Formula, System, Method, Remark, ¹⁷O quadrupolar coupling constant C_Q [MHz]
amorphous InGaZnO4 of low density (5.53 g/cm³), "O atom (bonded to 3 Ga; 2.76 Å from the defect) at an O vacancy holding one H (charge -1; as H on metal; the missing O was bonded to 1 In and 2 Ga; nearest metals Ga at 1.6 Å, In at 2.3 Å, Ga at 2.6 Å, Zn at 3.5 Å and Ga at 3.5 Å)", HSE06 on r2SCAN geometries, "such values missed their lab check; a learned potential made the glass; metals trap two of the electrons, and in HSE06 such forms are almost never as stable as charge +1; includes a lasting rearrangement of the glass", 5.65